[DFT-HSE06] GaAlS3 [Cc], +1.5% uniaxial strain along [001], other dimensions held: calculated smallest direct gap = 3.301 eV
[DD-r2SCANH+SOC] Au2BrI [No. 113]: calculated band gap = 2.7 eV
[DFT-HSE06] LaAlSeS [No. 6], (001) in-plane biaxial strain of +0.8%: volume = 24 Å³ per atom
[DFT-r2SCAN] RbKPdH2 [No. 107]: hole mass (harmonic mean over directions) = 1.431 m_e
[DFT-HSE06] InSb-IV [Cmcm], +2.4% uniaxial strain along [100], other dimensions held: density of states within about 0.4 eV of the Fermi level = 0.314 states/eV per atom
[MACE-MPA-0 (machine-learned potential)] SrPtSO6 [No. 149]: lowest optical phonon at the zone centre (negative if imaginary) = 118.0 cm⁻¹
[DFT-PBEsol] AgIn2NiBiSb [No. 5]: lowest optical phonon at the zone centre (negative if imaginary) = 26.15 cm⁻¹
[DFT-PBEsol] Mn2AlSi [No. 107]: energy of formation = -0.3 eV per atom
[DFT-r2SCAN] W2IrPt [I4/mmm]: resistivity from phonons at 300 K (in the basal plane) = 13.74 μΩ cm, resistivity from phonons at 300 K (along c) = 26.42 μΩ cm, electron-phonon coupling constant λ = 0.814, electrons' mean free path at 300 K = 7.743 nm
[rSCAN] Zr2Sn2PtS10 [No. 164], at a pressure of 0.5 GPa: calculated smallest direct gap = 1.427 eV
[DFT-HSE06] MgCd2S3 [No. 71]: calculated smallest direct gap = 1.700 eV
[DFT (LDA)] Mg2CuGaSe4 [No. 121], uniaxial strain ε = +2.4% along [110]: calculated smallest direct gap = 0.826 eV